compound, system, method, remark, infrared band strength per cell for out-of-plane polarisation [km/mol]
OH-terminated α-cristobalite SiO2(101) with 4.9 single Si-OH groups per nm², "band of the umbrella of CH3 bonded to C (one mode per cell) at the reacting site after the step Hf-O-H* + ZnEt2 → Hf-O-ZnEt* + C2H6 (earlier: HfCl4 binds at O-H and loses Cl as HCl, then H2O replaces the grafted group's Cl with OH, releasing HCl (three times)), computational cell 1.6 nm² in area", DFT-PBEsol, not checked against measurements; another conformer than in r2SCAN+rVV10; the product may have lower forms, 2.6